| Crystal | Symmetry | System | Theory | Remark | Result |
|---|---|---|---|---|---|
| amorphous Ga-Zn oxide (Ga:Zn = 5:1) | - | O atom (bonded to 2 Ga; 3.34 Å from the defect) at interstitial H (charge +1; as a hydroxyl; nearest metals Ga at 2.3 Å, Zn at 2.4 Å, Zn at 2.8 Å, Ga at 3.0 Å and Ga at 3.3 Å) | DFT-r2SCAN | such values missed their lab check; a learned potential made the glass | oxygen-17 quadrupolar coupling C_Q 5.19 MHz; quadrupolar asymmetry parameter ηQ 0.35 |
| MgAl₂O₄ spinel | Fd3̄m | P interstitial | DFT-HSE06 | a lower state may be missing; the host's gap may be too narrow; this method missed its lab check | (0/−1) defect level above the top of the valence band 5.04 eV; (0/−1) defect level below the bottom of the conduction band 2.14 eV |
| gaseous Nb(iPr)Cl4 | - | name: tetrachloro(isopropyl)niobium | binary-encounter-Bethe (BEB) theory on Hartree-Fock orbitals with an ωB97M-V threshold | not checked against measurements | electron-impact total ionization cross section (TICS) at 70 eV 23.4 Å²; electron-impact total ionization cross section (TICS) at 100 eV 22.7 Å²; electron-impact total ionization cross section (TICS) at 200 eV 17.9 Å²; electron-impact total ionization cross section (TICS) at 500 eV 10.4 Å²; electron-impact total ionization cross section (TICS) at 1000 eV 6.30 Å² |
| N substituting for C close to the interface of SiO₂ with the polar 4H-SiC surfaces | - | 6.4 Å into the 4H-SiC from interface 1, the Si face, (0001), of 4H-SiC against SiO2, at a site bonded to 4 Si, Fermi level at the VBM of 4H-SiC, against N2 molecules and graphite | DFT-HSE06 | one site in one model; not checked against measurements | E_f (q = +1) -2.56 eV |
| Si(110), with one H on each top Si atom | - | etch step F2(g) → F (on a further H) + F (on the site's own Si), with the surface's Si-Si (the named bond) and Si-H parted, which frees HF, with the surface's Si-Si formed (the first reaction of F2 near the Si-Si back bond of (*Si)(*SiH)2SiF), 1.25 nm² cell | HSE06-D3(BJ)//r2SCAN+rVV10 | not checked against measurements | reaction energy from separated reactants to product -5.93 eV |
| InF₃ (011̄2) surface | - | reaction In* + 3 F* + 2 Hdmae(g) → In vacancy + InF(dmae)2(g) + 2 HF(g) (dmae = 2-dimethylaminoethoxide) at a top In atom (originally bonded to 6 F), 1.17 nm² supercell | ωB97M-V//r2SCAN+rVV10 | r2SCAN+rVV10 missed its lab check on which materials etch | overall reaction energy per atom removed 3.54 eV |
| hydroxylated α-cristobalite SiO₂(101) (single silanols, 4.9 OH/nm²) | - | band of the Hf-O stretch of OH bonded to Hf (the lower in wavenumber of 2 such; one mode per cell) at the reacting site after the step O-HfCl2(OH)* + H2O → O-HfCl(OH)2* + HCl (earlier: HfCl4 binds at O-H and loses Cl as HCl, then H2O replaces the grafted group's Cl with OH, releasing HCl), 1.6 nm² surface cell | rev-vdW-DF2 | the product may have lower forms | average bond length for the stretching mode 2.016 Å |
| the gas-phase reaction Sc(OMe)3 + NH3 → Sc(NH2)(OMe)2 + MeOH | - | - | transition-state theory on CCSD(T)//PBE0-D3(BJ) | not checked against measurements; the saddle lies below the separated products; the reactants first form a complex; the barrier from the reactants' complex may be much higher | log10 of the effective first-order rate constant in s⁻¹ for 100 Pa of coreactant at 200 °C -0.4 |
| amorphous InZnO_x (In/Zn = 1/2) | - | Zn atom (bonded to 4 O; 2.41 Å from the defect) at two interstitial H from a split H2 (charge 0; as one H on metal and a hydroxyl; the metals nearest to either H are Zn at 1.6 Å, Zn at 2.4 Å, Zn at 2.4 Å, Zn at 2.5 Å and In at 2.6 Å) | LAK on r2SCAN geometries | such values missed their lab check; a learned potential made the glass | ⁶⁷Zn quadrupole coupling C_Q (eQV_zz/h) 19.9 MHz |
| Si₂N₂O | Cmc2₁ | Si-site Al complexed with Si-site Al, charge 0, spin 1, about C1 symmetry, nucleus: Si with 1 O at 1.61 Å and 3 N at 1.71 to 1.73 Å, 1.73 Å from the atom with the most spin | r2SCAN on HSE06 geometries | the isotropic part lacks core polarization | isotropic hyperfine constant a(²⁹Si) 14.2 MHz; ²⁹Si dipolar hyperfine coupling T (A∥ = a_iso + 2T) -0.21 MHz |
| reaction Ni(EtCp)* → Ni* + (EtCp)* on Ni/Si-terminated NiSi(010) (axes b < a < c) | - | - | r2SCAN+rVV10//rev-vdW-DF2 | this method puts whole depositions too far uphill | ΔEr (each adsorbed species calculated separately) -0.34 eV |
| initially bare (110)-oriented rutile GeO₂ after a surface uptake of 8.4 × 10¹⁴ HCl/cm² | - | 1.07 nm² supercell | r2SCAN+rVV10 | from a provisional projection; sensitive to the slab's thickness | average Cl–Ge ICOHP of added Cl bonded to 1 Ge -5.81 eV; average covalent bond order ICOBI between Cl and Ge for newly added Cl bonded to 1 Ge 0.72 |